Computed values

## GeAs2Se4 (R-3m), (10-14) surface, top layer Se, then As
r2SCAN+rVV10 results
scalar surface stress ½ Tr f (positive if tensile): 0.2 N/m

## Pd3Tl2S2 (R-3m), (10-11) surface, ending in half a plane of PdTl over S
r2SCAN meta-GGA results
scalar surface stress ½ Tr f (positive if tensile): 0.7 N/m